Computed values

Calculations on tetragonal Bi1 Cu2 O4 [I41/a] with r2SCAN+U yield a largest atomic moment of 0.63 μB and a magnetisation of 0.00 T.

With r2SCAN, we obtain for cubic Co1 Ni1 Sc1 Sn1 [F-43m] a largest atomic moment of 1.58 μB, a magnetisation of 0.38 T, a size of the spin polarisation at Fermi level of 52 % and a lead of parallel spins over the best other order of 31 meV per magnetic atom.

With r2SCAN, we obtain for triclinic Bi8 O28 Pd1 Si7 [P1] (remark: the magnetic order is undecided) a largest atomic moment of 0.60 μB, a magnetisation of 0.04 T and a lead of parallel spins over the best other order of 0.0 meV per magnetic atom.

Calculations on orthorhombic Ba4 O8 Pd1 Ta1 [Cmmm] with r2SCAN yield a largest atomic moment of 0.58 μB, a magnetisation of 0.00 T and a lead of parallel spins over the best other order of -42 meV per magnetic atom.

Calculations on tetragonal Mn1 Pt2 Ti1 [P4/mmm] with r2SCAN yield a largest atomic moment of 4.09 μB, a magnetisation of 0.12 T, a size of the spin polarisation at Fermi level of 19 % and a lead of parallel spins over the best other order of -137 meV per magnetic atom.

Calculations on rhombohedral Co8 V1 Y3 [R-3m] with r2SCAN yield a largest atomic moment of 1.99 μB, a magnetisation of 0.00 T and a size of the spin polarisation at Fermi level of 0.00 %.

Calculations on monoclinic Ag32 Ir1 Se32 Sn7 [Cm] with r2SCAN+rVV10 yield a largest atomic moment of 0.28 μB, a magnetisation of 0.00 T and a lead of parallel spins over the best other order of -3 meV per magnetic atom.

With r2SCAN, we obtain for tetragonal As16 Be8 Ge7 W1 [I-4] (remark: the magnetic order is undecided) a largest atomic moment of 1.08 μB, a magnetisation of 0.04 T and a lead of parallel spins over the best other order of -6 meV per magnetic atom.

Calculations on orthorhombic Mn1 Pt5 [Cmmm] with r2SCAN (remark: the magnetic order is undecided) yield a largest atomic moment of 4.08 μB, a magnetisation of 0.00 T, a size of the spin polarisation at Fermi level of 0.00 % and a lead of parallel spins over the best other order of -5 meV per magnetic atom.

With r2SCAN, we obtain for monoclinic Ir1 La1 O4 [P21/c] a largest atomic moment of 0.67 μB, a magnetisation of 0.00 T and a lead of parallel spins over the best other order of -99 meV per magnetic atom.

With r2SCAN, we obtain for cubic Cu1 Eu2 H6 [Fm-3m] a largest atomic moment of 6.61 μB, a magnetisation of 0.00 T, a size of the spin polarisation at Fermi level of 0.00 % and a lead of parallel spins over the best other order of -16 meV per magnetic atom.

With r2SCAN, we obtain for Ag26CuF27 [Fm-3m] (remark: the magnetic order is undecided) a largest atomic moment of 0.68 μB, a magnetisation of 0.01 T and a size of the spin polarisation at Fermi level of 85 %.

With r2SCAN, we obtain for FePd2 [I4/mmm] a largest atomic moment of 3.35 μB, a magnetisation of 1.07 T, a size of the spin polarisation at Fermi level of 59 % and a lead of parallel spins over the best other order of 24 meV per magnetic atom.

With r2SCAN+U, we obtain for tetragonal Li2 Mn1 O4 Zr1 [I-4m2] a largest atomic moment of 4.15 μB, a magnetisation of 0.00 T and a lead of parallel spins over the best other order of -47 meV per magnetic atom.

With r2SCAN, we obtain for tetragonal iron disilicide [P4/mmm] (remark: the magnetic order is undecided) a largest atomic moment of 0.18 μB, a magnetisation of 0.05 T, a size of the spin polarisation at Fermi level of 73 % and a lead of parallel spins over the best other order of 0.0 meV per magnetic atom.

Calculations on FeB-type EuCu with r2SCAN yield a largest atomic moment of 6.86 μB, a magnetisation of 1.73 T, a size of the spin polarisation at Fermi level of 28 % and a lead of parallel spins over the best other order of 20 meV per magnetic atom.